At the r²SCAN level, a neutral Si monovacancy in titanium silicide Ti3Si (space group Pm-3n, No. 223) (32-atom supercell) shows a mean outward relaxation of the nearest neighbours around the defect of 0.047 Å and a displacement d_max of the most displaced host atom of 0.061 Å. According to r²SCAN, a Sc atom occupying an Al lattice site (site 1 of 2) in D022 vanadium trialuminide (sublattice concentration 1/27) (remark: doubtful: the average over energy may be far from the value at the Fermi level itself, and can even change the other way) has a D(E) averaged from about 0.4 eV below to about 0.4 eV above EF of 0.305 states/eV per atom.